Compound  System  Method  Remark  Initial-state Zn 1s binding-energy shift (relative to its element's mean in the defect-free film) [eV]  Initial-state Zn 1s binding-energy shift (relative to the same atom without the defect) [eV]
amorphous gallium zinc oxide with an atomic Ga:Zn ratio of 1:5  Zn atom (bonded to 4 O; 3.26 Å from the defect) at interstitial H (charge +1; as a hydroxyl; nearest metals Zn at 2.5 Å, Zn at 2.5 Å, Ga at 2.7 Å, Zn at 2.9 Å and Zn at 3.3 Å)  DFT (r2SCAN)  not checked against measurements; a learned potential made the glass; without the cell's charged background, about 0.2 eV higher per unit of positive charge; with the core hole its sign may differ  -0.21  0.02